crystal & system & theory & remark & result \\
\hline
free-standing (001) slab of polar orthorhombic (Pca21) ZrO$_2$ with 6 cation layers & ε$_{biaxial}$ = -1.5%, 1 OH⁻(ads) on P+ and 1 H⁺(ads) on P− per cell of area 26 Å², polar axis ∥ [001] & HSE06 on r2SCAN+rVV10 geometries & not checked against measurements; rough, as the bare film leaves this phase & total-energy change per pair of compensating surface charges, relative to the bare film, with H$_2$O consumed (negative if favored) -0.123 eV \\
unsupported 6-cation-layer Hf$_{0.5}$Zr$_{0.5}$O$_2$ (100) slab cleaved from the antipolar Pbca phase & 2 HCl adsorbed on each side of the slab per 27 Å² cell, Hf and Zr on alternating planes, indexed to a 10.0 × 5.2 × 5.1 Å bulk cell & LDA on r2SCAN+rVV10 geometries & not checked against measurements; the bare film is only metastable & ΔE$_{ads}$ per HCl vs. the bare slab (exothermic if negative) -2.133 eV \\
free-standing (011) slab of polar orthorhombic (Pca21) HfO$_2$ with 8 cation layers & ε$_{biaxial}$ = -3%, 1 OH⁻(ads) on P+ and 1 H⁺(ads) on P− per cell of area 35 Å², polar axis ∥ [001] & PBEsol on r2SCAN+rVV10 geometries & not checked against measurements; the bare film is only metastable; it may have no barrier to the lower form; only metastable & total-energy change per pair of compensating surface charges, relative to the bare film, with H$_2$O consumed (negative if favored) -4.357 eV \\